Simulation summary

monoclinic hafnium oxide, complex of Sn replacing Hf and S replacing O, charge +1, spin 1/2, on the O site with 3 Hf at a mean 2.08 Å, about C1 symmetry, nucleus: Hf with 7 O at 2.05 to 2.31 Å and 1 S at 2.88 Å, 2.88 Å from the atom with the most spin by PBEsol on HSE06 geometries (remark: this charge is never the stable one; the isotropic part lacks core polarization) → isotropic ¹⁷⁷Hf hyperfine coupling a -9.38 MHz, axial ¹⁷⁷Hf hyperfine coupling b (A∥ = a + 2b) 0.27 MHz